Computed values

At the rev-vdW-DF2 level, CH₂ adsorbed on Ru(0001)-(2×2)-O with 0.25 ML O in hcp hollows (coverage 0.99 per nm², intact) shows a closest bonding distance of adsorbate C to surface Ru of 2.04 Å.